{"formula": "model 2 of the a-SiO2/a-InGaZnO4 interface with a nearby O vacancy and added H", "case": "z = 0.5 Å into amorphous InGaZnO4, with z = 0 at interface 2", "xc": "HISS", "remark": "one site in one model; the glass itself may hold the carrier; the passivant doesn't stay bonded at the defect; includes a wider rearrangement of the stack; the same calculation in HSE06 missed its lab check", "(+3/+1) charge transition level above the VBM of amorphous InGaZnO4 [eV]": 3.17}
{"formula": "substitutional nitrogen impurity (N_O) in an amorphous oxide of Ga and Zn in the atomic ratio 1:1", "case": "O site, original bond lengths 1.89 Å (Ga) and 1.94, 1.97, 2.05 Å (Zn)", "xc": "HSE06 (relaxed in HSE06)", "remark": "a learned potential made the glass; not checked against measurements, and a related check on crystals missed; one site in one model", "effective U of the defect [eV]": -0.24}
{"formula": "bond scission of adsorbed AlHCl that gives AlH* and Cl* on nickel (111)", "xc": "harmonic transition-state theory on rev-vdW-DF2", "remark": "this method missed its lab check on barriers", "log10(kf/s⁻¹) at 200 °C": 11.5, "log10(kf/s⁻¹) at 300 °C": 11.7, "log10(kf/s⁻¹) at 400 °C": 11.8, "log₁₀(k_−1/s⁻¹), reverse step, per site with θ = 1 for each reacting adsorbate, T = 300 °C": 10.3}
{"formula": "AlN (wurtzite), Ca content 16.7% and Zr content 16.7% of cation sites", "case": "(0001) growth plane, +1% biaxial strain, disorder represented by a single quasi-random Al32Ca8Zr8N48 supercell", "xc": "LDA", "remark": "the same calculation in r2SCAN+rVV10 missed its lab check", "square of the thickness-mode electromechanical coupling factor kt [%]": 18.8}
{"formula": "a free-standing (101) film of 3 cation layers cut from tetragonal (P42/nmc) Hf0.5Zr0.5O2", "case": "indexed on a 3.6 × 3.6 × 5.2 Å cell, Hf and Zr in alternate planes, with 4 H2O taken up on each face per 45 Å² cell", "xc": "r2SCAN+rVV10", "remark": "not checked against measurements; it may have no barrier to the lower form; sensitive to the arrangement of H; only metastable", "average bond length in cation layer 1 from the surface with the higher vacuum level [Å]": 2.121, "average bond length in cation layer 2 from the surface with the higher vacuum level [Å]": 2.140, "average bond length in cation layer 3 from the surface with the higher vacuum level [Å]": 2.119}
{"formula": "Ba-doped SrTiO3 perovskite (1 Ba replacing Sr per 4 f.u.)", "case": "(001) film, 0% epitaxial strain, Pm phase", "xc": "r2SCAN+rVV10", "remark": "not checked against measurements; for one orientation of the dopants", "effective coordination number (ECoN) of Sr": 11.9, "largest strontium shift from the ideal position [Å]": 0.08, "average Ti–ligand bond length [Å]": 1.952, "length of the shortest bond to any titanium atom [Å]": 1.891, "effective coordination number (ECoN) of Ti": 5.8, "largest titanium shift from the ideal position [Å]": 0.11}
{"formula": "natively oxidized Cu (modeled by Cu2O(100), 5.6 μ-OH/nm²) vs amorphous SiO2 (4.1 OH/nm²)", "case": "initial uptake of tetrakis(ethylmethylamido)hafnium with no inhibitor, precursor pressure of 10 Pa", "xc": "transition-state theory on HSE06-D3(BJ)//r2SCAN+rVV10 (no better than guessing on published processes)", "remark": "r2SCAN+rVV10 missed its lab check on sticking probabilities; first steps on ideal surfaces, not a film's selectivity; one patch of a glass that a learned potential made; the slab has a lower form; this approach missed its lab check on selectivity; uptake on SiO2 may be too high; uptake on oxidised Cu may be too high", "log10(rate on oxidised Cu / rate on SiO2) at 150 °C": 0.0, "log10(rate on oxidised Cu / rate on SiO2) at 250 °C": 0.0, "log10(rate on oxidised Cu / rate on SiO2) at 350 °C": 0.0}
{"formula": "wurtzite GaN", "sg": "P63mc", "case": "Ge on N's site, net spin 1 μB at charge +4 and 2 μB at charge +3, in a metastable form at charge +4", "xc": "DD-r2SCAN", "remark": "it has rearranged away from the named sites; one charge is never the lowest (negative U); the same atoms are lower as another defect; the spin is unsure; such values missed their lab check", "Eem for electron capture at q = +4 (vertical, if radiative) [eV]": 1.31, "vertical photoionisation energy for hole release from charge state +4 [eV]": 2.38}
{"formula": "H2PO4⁻-assisted hydrolysis of the Si–O bond in SiF3-OSi(OH)3 (SiO2 cluster model) in aqueous solution", "case": "3 additional explicit H₂O, etchant at 1 mol L⁻¹, associative reaction path", "xc": "LC-ωPBE-D3(BJ)/SMD//B3LYP-D4", "remark": "this method missed its lab check; the vibrations don't confirm a saddle", "Gibbs free energy of the first transition state (Si-O bond formation) relative to the separated reactants at 25 °C [kJ/mol]": 9.4}
{"formula": "isolated system of one neutral beryllium atom and one neutral silicon atom", "case": "lowest-energy electronic state found", "xc": "scalar-relativistic r2SCAN", "HOMO level at 0.05 Å separation [eV]": -10.32, "HOMO level at 0.07 Å separation [eV]": -9.98, "HOMO level at 0.1 Å separation [eV]": -9.65, "HOMO level at 0.125 Å separation [eV]": -9.50, "HOMO level at 0.15 Å separation [eV]": -9.41, "HOMO level at 0.2 Å separation [eV]": -9.26}
{"formula": "the gas-phase protolysis TaI5 + N2H4 → Ta(NH2NH)I4 + HI", "xc": "CCSD(T)//ωB97X-D3(BJ)", "remark": "the same calculation in ωB97M-V missed its lab check on transition metals' reaction enthalpies", "ΔHr(T = 298 K) [kJ/mol]": -35.3}
{"formula": "B11 ZrAg", "sg": "P4/nmm", "xc": "RPBE + Boltzmann transport with electron-phonon scattering", "remark": "the same calculation in r2SCAN missed its lab check on Hall coefficients for a constant mean free path", "ordinary low-field Hall coefficient RH for B ∥ a at 295 K (negative for electrons) [×10⁻¹⁰ m³/C]": 2.31, "low-field ordinary Hall coefficient RH at 295 K for B ∥ c [×10⁻¹⁰ m³/C]": 0.550, "ordinary Hall coefficient R0 in the weak-field limit at 295 K, averaged over directions (negative for electron-like carriers) [×10⁻¹⁰ m³/C]": 1.73, "lattice-scattering-limited Hall mobility at 295 K based on averages over directions [cm²/Vs]": 10}
{"formula": "transition state in the aqueous cleavage of the In-N bond of In(OH)2(H2O)-NH2 (a cluster model of InN) by OH⁻", "case": "3 further explicit waters, etchant at 1 mol/L, hydrolysis; at this point: In-N breaks", "xc": "ωB97M-V/SMD//B3LYP-D4", "Wiberg bond order (WBO) of the indium–nitrogen bond to the leaving group": 0.08, "IAO-derived charge of the indium center [e]": 1.56, "net atomic charge of the leaving N from IAO population analysis [e]": -0.84}
{"formula": "reaction GaH3(C2H4)(g) → GaH3(g) + C2H4(g)", "xc": "B2GP-PLYP-D3(BJ)//ωB97X-D3(BJ)", "remark": "not checked against measurements", "dissociation energy at 0 K [eV]": 0.35}
{"formula": "reaction Ni(tmeda)Cl2(g) + 3/2 Si2H6(g) → NiSi2(s) + tmeda(g) + SiCl2(g) + 9/2 H2(g)", "case": "tmeda: tetramethylethylenediamine", "xc": "rev-vdW-DF2", "remark": "this method missed its lab check, putting depositions too far uphill", "electronic reaction energy ΔEr [eV]": -1.15, "free energy of reaction, ΔGr, at 200 °C and a partial pressure of 1 bar for each gas [eV]": -3.80, "free energy of reaction, ΔGr, at 300 °C and a partial pressure of 1 bar for each gas [eV]": -4.28, "free energy of reaction, ΔGr, at 400 °C and a partial pressure of 1 bar for each gas [eV]": -4.77}
{"formula": "surface-hydroxylated α-Al2O3(0001) with bridge-bonded OH at an areal density of 15.3 nm⁻²", "case": "band of the antisymmetric Al-O stretch of OH bonded to two Al (mixed with the skeletal bend at Al bonded to six O; bend of OH bonded to two Al; one mode per cell) at the reacting site after the step O-H* + O-HfCl3* → (O)2HfCl2* + HCl (earlier: HfCl4 binds at O-H and loses Cl as HCl), A_cell = 1.4 nm²", "xc": "r2SCAN+rVV10", "remark": "such values missed their lab check in r2SCAN+rVV10; the product may have lower forms; less sure, as it couples to atoms that were held", "ω_harm [1/cm]": 618}
{"formula": "diamond-cubic Ge", "sg": "Fd-3m", "case": "Li on Ge's site, charge -1, 2 unpaired electrons", "xc": "GGA-PBEsol", "remark": "rough, as its electronic state depends on the k-points; the host's gap nearly or wholly closes in this functional; rough, as an atom is too loosely held to be harmonic", "minimum principal value of the onsite force-constant tensor Φii of the lithium atom [eV/Å²]": 4.6, "intermediate principal value of the onsite force-constant tensor Φii of the lithium atom [eV/Å²]": 4.6, "on-site spring constant k_max of lithium in the direction of greatest stiffness [eV/Å²]": 5.1}
{"formula": "m-zirconia", "case": "S-for-O substitution (S_O), 3-fold Zr-coordinated O site, mean distance 2.09 Å, total magnetic moment 1 μB for q = +3 and 0 μB for q = +2, metastable configuration for q = +2", "xc": "HSE", "remark": "it has rearranged away from the named sites; one charge is never the lowest (negative U)", "triple donor level (3+/2+) above Ev [eV]": 1.07, "triple donor level (3+/2+) below Ec [eV]": 4.22}
{"formula": "amorphous In-Ga-Zn-O (In:Ga:Zn = 1:1:2)", "case": "metal with a share of the trapped electrons at an O vacancy (charge 0)", "xc": "LAK on r2SCAN geometries", "remark": "such values missed their lab check, which had only other elements; a learned potential made the glass; some sites may ionize in a larger cell; some sites aren't minima in HSE06; some sites include a lasting rearrangement of the glass", "average absolute ¹¹⁵In quadrupole coupling constant C_Q over 12 sites occupied by In [MHz]": 305, "lower end of the range of ¹¹⁵In C_Q magnitudes at 12 indium sites [MHz]": 94, "largest ¹¹⁵In NMR quadrupolar coupling magnitude C_Q among 12 sites where the atom in question is indium [MHz]": 438, "1σ width of the distribution of indium-115 quadrupolar coupling (C_Q) magnitudes over 12 In sites [MHz]": 93}
{"formula": "a-InGaO (In:Ga = 2:1)", "case": "In atom (neighbours O at 2.08, 2.12, 2.13, 2.27, 2.34 and 2.38 Å; H at 2.12 Å; nearest metal Ga at 3.07 Å; 2.12 Å from the defect) at interstitial H (charge 0; as H on metal; nearest metals In at 2.1 Å, Ga at 2.7 Å, In at 2.8 Å, In at 3.2 Å and Ga at 3.2 Å)", "xc": "HSE06 on r2SCAN geometries", "remark": "a learned potential made the glass; the structure isn't a minimum in HSE06; this method's Ga and In couplings were 30 to 70% too small in two measured radicals; the isotropic part lacks core polarization; this form is never the stable one in HSE06", "¹¹⁵In hyperfine tensor average (Axx + Ayy + Azz)/3 [MHz]": -176, "¹¹⁵In hyperfine interaction along the principal axis of weakest coupling [MHz]": -151, "principal value of A(¹¹⁵In) with the second-largest magnitude [MHz]": -187, "principal hyperfine parameter Aii of ¹¹⁵In (largest in magnitude) [MHz]": -191}
{"formula": "the reaction cyclo[CH(O)CHCH2CHCHCH]* + O* → cyclo[CCH(O)CHCH2CHCH]* + OH* on Ir(211)", "xc": "harmonic transition-state theory on RPBE//rev-vdW-DF2", "200 °C forward rate constant per site at unit coverages, log10(k/s⁻¹)": -1.9, "300 °C forward rate constant per site at unit coverages, log10(k/s⁻¹)": 0.8, "400 °C forward rate constant per site at unit coverages, log10(k/s⁻¹)": 2.6, "log₁₀(k_−1/s⁻¹), reverse step, per site with θ = 1 for each reacting adsorbate, T = 300 °C": 8.0}
{"formula": "a free-standing (111) film of 5 cation layers cut from cubic (Fm-3m) HfO2", "case": "at +1.5% biaxial strain, bare, held to its symmetry", "xc": "r2SCAN+rVV10", "remark": "not checked against measurements; keeps its phase only while its symmetry is held; the k-mesh can miss a band edge", "VBM depth below the mean vacuum level of the two faces [eV]": 7.07, "χ (mean of both faces) [eV]": 2.62, "calculated band gap (counting any surface states) [eV]": 4.45}
{"formula": "bond scission of adsorbed CH2N that gives HCN* and H* on cobalt (0001)", "xc": "rev-vdW-DF2", "remark": "this method missed its lab check", "Ea from the adsorbed reactant [eV]": 0.81}
{"formula": "Sc3Ni4Si4", "sg": "Immm", "case": "crystal structure from r²SCAN, cell edges a, b, c in order of increasing length", "xc": "LAK", "specific Sharvin conductance, (001) plane [×10¹⁵ S/m²]": 0.317, "specific Sharvin conductance, (100) plane [×10¹⁵ S/m²]": 0.399, "specific Sharvin conductance, (010) plane [×10¹⁵ S/m²]": 0.252, "specific Sharvin conductance, (110) plane [×10¹⁵ S/m²]": 0.368, "specific Sharvin conductance, (101) plane [×10¹⁵ S/m²]": 0.391, "specific Sharvin conductance, (011) plane [×10¹⁵ S/m²]": 0.272}
{"formula": "unmodified copper (111)", "case": "ordered monolayer of the carboxylic acid C7H6O2 (R-COOH → RCOO* + ½ H2, R = phenyl), grafting density 5.21 molecules/nm², 2 per simulation cell", "xc": "optB88-vdW on rev-vdW-DF2 geometries", "remark": "not checked against measurements; noisy by about 0.05 eV", "work function Φ of the uncoated substrate [eV]": 5.08}
{"formula": "surface decomposition of MoOI2* to MoOI* + I* on the Si termination of tetragonal-phase MoSi2(112)", "xc": "harmonic transition-state theory on rev-vdW-DF2", "remark": "this method missed its lab check on barriers; the surface itself rearranges; no saddle, as the path falls straight to the products", "log10(kf/s⁻¹) at 200 °C": 13.0, "log10(kf/s⁻¹) at 300 °C": 13.1, "log10(kf/s⁻¹) at 400 °C": 13.1, "log₁₀(k_−1/s⁻¹), reverse step, per site with θ = 1 for each reacting adsorbate, T = 300 °C": 9.2}
{"formula": "short-circuited W(110)/Hf0.5Zr0.5O2(001)/W(110) capacitor with a polar Pca2_1 film", "case": "8 cation planes thick, ordered alloy, bcc W strained to fit the film, abrupt single-domain model, polarization counted from cubic fluorite, with 1/2 O removed and 1/2 N added for each outermost cation at its top interface, polarized away from the top interface, planes counted from the interface that the polarization points away from", "xc": "r2SCAN+rVV10", "remark": "not checked against measurements", "DOS(EF) of cation plane 7 [per eV per cation]": 0.0085, "DOS(EF) of cation plane 8 [per eV per cation]": 0.22}
{"formula": "e + BH(OH) → OH + BH+ + 2e (dissociative ionization, gas phase)", "xc": "CCSD(T)//ωB97X-D3(BJ)", "remark": "not checked against measurements", "0 K thermochemical limit for the reaction [eV]": 15.23}
{"formula": "single Sr atom on freestanding 1T-SnS2 monolayer with two S vacancies at nearest sites on opposite faces", "case": "adatom binding site, substrate supercell of 46 atoms", "xc": "r2SCAN+rVV10", "ε_HOMO relative to E_vac on the atom's side [eV]": -4.60, "E_LUMO vs. vacuum level on the side with the atom [eV]": -3.61}
{"formula": "GaEt3 adsorbed on bare Pt(111)", "case": "coverage 0.94 per nm², reacted: split into GaC2H5 (on Pt) and 2 × C2H5 (on Pt), 2 Ga-C bonds opened", "xc": "vdW-DF2", "remark": "the same calculation in r2SCAN+rVV10 missed its lab check; other products may be lower", "adsorption energy of the reacted state relative to the gas-phase molecule (negative if exothermic) [eV]": -3.28}
{"formula": "amorphous InGaZnO4 of low density (5.24 g/cm³)", "case": "O atom (bonded to 2 In and 2 Ga; 3.32 Å from the defect) at interstitial H (charge -1; as H on metal; nearest metals Ga at 1.6 Å, In at 2.0 Å, Ga at 2.9 Å, Ga at 3.1 Å and Ga at 3.1 Å)", "xc": "r²SCAN", "remark": "such values missed their lab check; a learned potential made the glass; usually not the lowest form at this charge", "¹⁷O quadrupole coupling constant (C_Q) [MHz]": -2.95, "asymmetry parameter of the nuclear quadrupole interaction": 0.38}
{"formula": "bare (001) face of TiSi2 in the C54 structure (Strukturbericht notation)", "case": "reaction Ru(tmm)(CO)3 → Ru(tmm)(CO)2* + CO* (Ru(tmm)(CO)3 = tricarbonyl(trimethylenemethane)ruthenium) at a full inhibitor layer of acetylacetone (enol) (bound by Hacac → C5H7O2* + H*; 2.6 per nm²), slab cell with a surface area of 1.57 nm²", "xc": "r2SCAN+rVV10", "remark": "not checked against measurements; a higher saddle may lie on the way; from a constrained structure, not a true saddle; the inhibitors move aside, over an unknown barrier; the slab has a lower form", "ETS − E(separated reactants) [eV]": 1.62, "activation barrier relative to the adsorbed state [eV]": 2.12, "change in transition-state energy due to the inhibitor (inhibited − uninhibited, most favorable site on each) [eV]": 4.01}